HSE06-D3(BJ)//r2SCAN+rVV10 predicts that the reaction Mo(CO)6 → Mo(CO)5* + CO at a full inhibitor layer of CF3COOH (bound by CF3COOH + OH* → C2O2F3* + H2O; 3.4 per nm²), less one molecule per cell, on amorphous SiO2 with 4.1 OH per nm² (1.45 nm² cell) (remark: not checked against measurements; one patch of a glass that a learned potential made; the slab has a lower form) has a ΔE‡ relative to the separated reactants of 0.85 eV, an activation barrier from the adsorbed state of 1.47 eV, a ΔETS, inhibited minus uninhibited surface, each at its best site of 0.60 eV, an E(adsorbed products) − E(separated reactants) of 0.47 eV and a reaction energy including product desorption, relative to the separated reactants of 0.67 eV.